DFT results

tetragonal ZrPd2Si2 (space group I4/mmm) was studied in HSE06 hybrid DFT, where its density of states within about 0.4 eV of the Fermi level equals 0.392 states/eV per atom.
Within r2SCAN meta-GGA, tetragonal Ta16CaPd15 (space group I4mm) is found to have a lattice constant a of 9.322 Å and a lattice constant c of 12.31 Å.